Electrons in K2PtAs2 (Cmcm) was studied in r²SCAN + spin-orbit coupling (remark: The undoped crystal's own electrons and holes change the coefficient by 10 μV/K or more up to 10¹⁸ per cm³ at 300 K, up to 10²⁰ at 600 K and up to 10²⁰ at 900 K, and the second set's often at heavier doping and lower temperature too. Those values, of which some even have their sign reversed, hang on the gap, and on giving electrons and holes the same relaxation time. r2SCAN usually makes a gap too narrow. HSE06 gives these bands a gap of 0.86 eV), where its 900 K Seebeck coefficient when doped to 1e+18 carriers per cubic centimeter equals 22 μV/K, its 900 K Seebeck coefficient when doped to 1e+19 carriers per cubic centimeter equals 4 μV/K, its 900 K Seebeck coefficient when doped to 1e+20 carriers per cubic centimeter equals -147 μV/K and its 900 K Seebeck coefficient when doped to 1e+21 carriers per cubic centimeter equals -148 μV/K.

BaMnAsF (P4/nmm, No. 129) (evaluated at temperature T = 300 K) was studied in r2SCAN, where its phonon thermal conductivity equals 6.2 W/mK, its lattice thermal conductivity without isotope scattering equals 6.2 W/mK, its κ_lat (grain size 100 nm) equals 4.0 W/mK, its thermal diffusivity due to phonons equals 3.4 mm²/s, its C_V per unit volume equals 1.79 MJ/(m³ K) and its heat-capacity-weighted phonon–phonon linewidth in per cent of frequency equals 1.2.

Electrons as charge carriers in SrO (Pm-3m, No. 221) was studied in HSE06 + spin-orbit coupling, where its (PF/τ)_max (300 K) equals 8.3 ×10¹⁰ W/(m K² s), its (PF/τ)_max (600 K) equals 23 ×10¹⁰ W/(m K² s) and its (PF/τ)_max (900 K) equals 42 ×10¹⁰ W/(m K² s).

Within r2SCAN, LiAg3O2 (Ibam, No. 72) is found to have a specific heat capacity at constant volume c_V (T = 298 K) of 0.357 J/(g K).